Calculated properties

Ba₂Pd₄AuSn₃ in P4̄m2, tetragonal, neutral missing Sn atom (4-fold site), supercell size: 40 atoms, reference: pure elements by OFR2 (remark: doubtful: it includes the strain energy of another functional's geometry) => formation energy E_f 1.68 eV
Ba₂Pd₃AuSn₄ in P4̄m2, tetragonal, neutral missing Sn atom (site 2 of 3), supercell size: 30 atoms, reference: pure elements by DFT (r2SCAN) => formation energy E_f 1.73 eV
Ca₂Rh₃NiGa₄ in P4̄m2, tetragonal, neutral antisite Rh on the Ga sublattice (site 3 of 3), supercell size: 30 atoms, reference: pure elements by DFT (r2SCAN) => formation energy E_f 1.90 eV
CaLaZn in I4mm, tetragonal, neutral missing Ca atom, supercell size: 27 atoms, reference: pure elements by hybrid DFT (HSE06) (remark: doubtful: it includes the strain energy of another functional's geometry) => formation energy E_f 1.79 eV
ordered HfSe₁.₅Te₀.₅ in P3m1, trigonal, neutral antisite Te on the Se sublattice (site 6 of 6), supercell size: 36 atoms, reference: pure elements by r2SCAN+D3(BJ) => formation energy E_f 0.93 eV
LaAg4Sn in F-43m, neutral Sn vacancy, 24-atom cell, from the pure elements by OFR2 (remark: doubtful: it includes the strain energy of another functional's geometry) => formation energy E_f 0.53 eV
AlSCl, neutral Al vacancy in a sheet, 36-atom cell, from the pure elements by DFT (r2SCAN) => formation energy E_f 6.70 eV
In3AlAs2Sb2 in Fmm2, neutral In vacancy (site 2 of 2), 32-atom cell, from the pure elements by r2SCAN+D3(BJ) => formation energy E_f 3.00 eV
Sc₃ZrO in Pm3̄m, cubic, neutral missing Sc atom, supercell size: 40 atoms, reference: pure elements by DFT (r2SCAN) => formation energy E_f 2.67 eV
Sc₆Te₂Se in C2/m, monoclinic, neutral missing Sc atom (next to 2 Se), supercell size: 27 atoms, reference: pure elements by DFT-PBEsol => formation energy E_f 0.98 eV
Hf₁₂Al₃Sn in P4/mmm, tetragonal, neutral missing Hf atom (site 1 of 5), supercell size: 32 atoms, reference: pure elements by DFT (r2SCAN) => formation energy E_f 2.15 eV
Zr₃TaN₂ in Cmcm, orthorhombic, neutral O interstitial, supercell size: 24 atoms, reference: pure elements by SevenNet-0 (machine-learned potential) => formation energy E_f -4.33 eV
HfTaC₂ in R3̄m, rhombohedral, neutral missing Hf atom, supercell size: 28 atoms, reference: pure elements by WC (remark: doubtful: it includes the strain energy of another functional's geometry) => formation energy E_f 6.49 eV
Cd₂SnGeAs₄ in I4̄, tetragonal, neutral missing Cd atom (site 2 of 2), supercell size: 32 atoms, reference: pure elements by PBEsol+D3(BJ) (remark: doubtful: it includes the strain energy of another functional's geometry) => formation energy E_f 2.23 eV
TaNb₅As₂P₄ in P1, triclinic, neutral antisite P on the Ta sublattice, supercell size: 48 atoms, reference: pure elements by DFT (r2SCAN) => formation energy E_f 4.48 eV
Ag5F3Br2 in C2/m, neutral Ag vacancy (4-fold site), 30-atom cell, from the pure elements by hybrid DFT (HSE06) (remark: doubtful: it includes the strain energy of another functional's geometry) => formation energy E_f 1.42 eV